Simulation summary

| Crystal | Space group | System | Functional | Static electronic refractive index (DFT+DMFT) |
|---|---|---|---|---|
| trigonal Mn₃O₁₁Ta₆ | No. 164 | double counting: following, bands: pbesol, kelvin: 600, wavelength: 633 | PBEsol+DMFT at 600 K with no U on the anions, paramagnetic, at long wavelengths | 3.05 |
| tetragonal CrMnO₆V | No. 102 | double counting: following, bands: r2scan, kelvin: 600, wavelength: 633 | r2SCAN+DMFT at 600 K with no U on the anions, paramagnetic, at long wavelengths | 3.01 |
| monoclinic NbO₄Ti | No. 7 | double counting: following, bands: r2scan, kelvin: 600, wavelength: 633 | r2SCAN+DMFT at 600 K with no U on the anions, paramagnetic, at long wavelengths | 2.53 |
| tetragonal O₆Ti₂V | No. 84 | double counting: following, bands: r2scan, kelvin: 600, wavelength: 633 | r2SCAN+DMFT at 600 K with no U on the anions, paramagnetic, at long wavelengths | 2.75 |
| triclinic ferric vanadate | No. 2 | double counting: following, bands: pbesol, kelvin: 600, wavelength: 633 | PBEsol+DMFT at 600 K with no U on the anions, paramagnetic, at long wavelengths | 2.84 |
| Nb6V3O11 | Cm | - | r2SCAN+DMFT at 600 K with no U on the anions, paramagnetic, at long wavelengths | 3.33 |
| thiospinel CoRh₂S₄ | No. 227 | double counting: following, bands: r2scan, kelvin: 600, wavelength: 633 | r2SCAN+DMFT at 600 K with no U on the anions, paramagnetic, at long wavelengths | 4.24 |
| orthorhombic Fe₂MnO₅ | No. 58 | - | PBEsol+DMFT at 600 K with no U on the anions, paramagnetic, at long wavelengths | 2.27 |